{"compound": "individual Sb adatom on monolayer graphene", "method": "r2SCAN+rVV10", "shortest distance to an C atom at the most stable adsorption site [angstrom]": 3.69, "adsorption height at the most stable site, measured from the clean surface's topmost atom [angstrom]": 3.59, "Bader charge at the preferred adsorption site [e]": 0.02, "magnitude of the adatom's Hirshfeld magnetic moment (spin only) at the lowest-energy site [Bohr magnetons]": 2.86}